r2SCAN+rVV10 predicts that atomic S adsorbed on α-cristobalite SiO2(101) with 4.9 single silanols per nm² (adsorbate density 0.61 nm^-2) (remark: this method missed its lab check; at best metastable, as a reacted form is lower in r2SCAN+rVV10; a bond of the surface opens) has an adsorption energy (negative if bound) of -0.81 eV.
ωB97M-V//r2SCAN+rVV10 predicts that CH₄ on the fluorinated (001) surface of monoclinic HfO₂ carrying 7.6 bridging F atoms per nm² (adsorbed as the whole molecule, 0.95 per square nanometre) (remark: not checked against measurements; one of several forms of this termination; the surface is metastable, as it has a lower form) has an adsorption energy (negative if bound) of -0.30 eV.
r2SCAN+rVV10 gives hydroxylated α-Al₂O₃(0001) (15.3 bridging OH per nm²) with adsorbed NH₂ (adsorbed as the whole molecule, 0.73 per square nanometre) (remark: not checked against measurements) an adsorption energy (negative if bound) of -0.41 eV.
r2SCAN+rVV10 gives TaF₅ adsorbed on H-terminated Si(111), with one H on each top Si atom (adsorbed as the whole molecule, 0.87 per square nanometre) (remark: not checked against measurements; counts from the monomer, though the vapour can be largely dimers) an adsorption energy (negative if bound) of -0.46 eV.